Formula  Symmetry  Case  experimental value  Functional  Work function [eV]
(11-20)-oriented VTaC2 surface  R-3m  t_film = 6.2 Å  -  DFT (PBE)  4.22
platinum ditelluride (PtTe2)  -  vanadium substituting for platinum in a sheet, substitution level 1/12  -  DFT (PBE)  4.70
(11-20)-oriented LaY surface  R3m  t_film = 7.4 Å  -  DFT (PBE)  2.82
cobalt (Co)  Fd-3m  (001) facet, t_film = 6.0 Å  Co (hcp, P63/mmc): work function = 5 eV  DFT (PBE)  4.33